DFT results

- cesium hexachloroplumbate(IV) in P-3m1, No. 164, (10-10) slab, film 18.9 angstroms in thickness: N12 electron affinity χ 4.74 eV
- In3Te2, (11-20) thin film, ~9 Å thick, outermost In replaced by Sc: r²SCAN electron affinity χ 3.62 eV